DFT results

CuV3O8 (space group P-1), at 300 K
functional: r2SCAN
frequency at which the normalised accumulated lattice thermal conductivity reaches 50%: 64 cm⁻¹
frequency at which the normalised accumulated lattice thermal conductivity reaches 90%: 217 cm⁻¹

AlVAsO$_{6}$ (space group #102), calculated at 300 K
functional: r2SCAN+U
frequency at which the normalised accumulated lattice thermal conductivity reaches 50%: 110 cm⁻¹
frequency at which the normalised accumulated lattice thermal conductivity reaches 90%: 293 cm⁻¹